Computed values

We ran r²SCAN on RuRe2O6 in P42/mnm and found that its volume is 10.7 Å³ per atom.

When ZrSnS4 in P2/m is calculated with r²SCAN+rVV10, the volume is 23.1 Å³ per atom.

When Be2TeSe in Pmn21 is calculated with r²SCAN+rVV10, the volume is 19.6 Å³ per atom.

We ran r²SCAN on Y2CoTi2N5 in C2/m and found that its volume is 12.6 Å³ per atom.